Simulation summary

Task: estimate the r2SCAN+rVV10 shifted to the HSE06 gap result for C₄H₁₈Cl₂CuN₁₀O₂ [P1̄].
Answer: refractive index at 589 nm (at 9° from a) 1.51, refractive index at 589 nm (at 8° from b) 1.69 and refractive index at 589 nm (nearly perpendicular to the ab plane) 1.75

Task: estimate the r2SCAN+U shifted to the HSE06 gap result for NaUGeO₅ [C2/c].
Answer: refractive index at 589 nm (at 13° from a) 1.84, refractive index at 589 nm (along b) 1.85 and refractive index at 589 nm (at 11° from c) 1.91

Task: estimate the r2SCAN shifted to the HSE06 gap result for Ti₂ON₂ [P1].
Answer: refractive index at 589 nm (at 44° from b) 3.27, refractive index at 589 nm (at 29° from a) 3.35 and refractive index at 589 nm (at 45° from c) 3.41

Q: What does r2SCAN shifted to the HSE06 gap give for Cs2U3PuO12 [R-3m]?
A: The refractive index at 589 nm (across c) is 1.99 and the refractive index at 589 nm (along c) is 2.05.

Task: estimate the r2SCAN shifted to the HSE06 gap result for RaSrPdF₆ [Aea2].
Answer: refractive index at 589 nm (along a) 1.56, refractive index at 589 nm (along b) 1.56 and refractive index at 589 nm (along c) 1.59

Q: What does r2SCAN shifted to the HSE06 gap give for CaCdSnF₆ [P312]?
A: The refractive index at 589 nm (across c) is 1.68 and the refractive index at 589 nm (along c) is 1.67.

Task: estimate the r2SCAN shifted to the HSE06 gap result for SrCa₂TeO₆ [R3̄].
Answer: refractive index at 589 nm (across c) 1.82 and refractive index at 589 nm (along c) 1.81

Q: What does r2SCAN shifted to the HSE06 gap give for Cs₄RbPu₃O₁₂ [I4/mmm]?
A: The refractive index at 589 nm (across c) is 2.35 and the refractive index at 589 nm (along c) is 2.95.

Task: estimate the r2SCAN+rVV10 shifted to the HSE06 gap result for KYZnTe₃ [Cmcm].
Answer: refractive index at 589 nm (along a) 3.00, refractive index at 589 nm (along b) 2.71 and refractive index at 589 nm (along c) 2.91

Q: What does r2SCAN shifted to the HSE06 gap give for K₂B₄O₅(OH)₄ [Pbcn]?
A: The refractive index at 589 nm (along a) is 1.52, the refractive index at 589 nm (along b) is 1.49 and the refractive index at 589 nm (along c) is 1.53.

Task: estimate the r2SCAN+U shifted to the HSE06 gap result for weberite Na₂NiCrF₇.
Answer: refractive index at 589 nm (along a) 1.49, refractive index at 589 nm (along b) 1.48 and refractive index at 589 nm (along c) 1.47

Task: estimate the r2SCAN+rVV10 shifted to the HSE06 gap result for Ba₂PmPaS₆ [P2₁/c].
Answer: refractive index at 589 nm (perpendicular to the bc plane) 2.52, refractive index at 589 nm (along c) 2.53 and refractive index at 589 nm (along b) 2.54

Task: estimate the r2SCAN shifted to the HSE06 gap result for K(H2SO4)(HSO4) [P21/c].
Answer: refractive index at 589 nm (at 8° from c) 1.49, refractive index at 589 nm (along b) 1.52 and refractive index at 589 nm (nearly perpendicular to the bc plane) 1.54

Q: What does r2SCAN+rVV10 shifted to the HSE06 gap give for C₁₄H₈Cl₂N₄ [P2₁/c]?
A: The refractive index at 589 nm (at 7° from a) is 1.64, the refractive index at 589 nm (along b) is 2.02 and the refractive index at 589 nm (nearly perpendicular to the ab plane) is 2.10.

Task: estimate the r2SCAN shifted to the HSE06 gap result for Li₄DySc₃Se₈ [R3̄m].
Answer: refractive index at 589 nm (across c) 2.92 and refractive index at 589 nm (along c) 2.66

Q: What does r2SCAN shifted to the HSE06 gap give for NaErP₂S₆ [P1̄]?
A: The refractive index at 589 nm (at 49° from b) is 2.28, the refractive index at 589 nm (at 40° from a) is 2.38 and the refractive index at 589 nm (at 37° from c) is 2.52.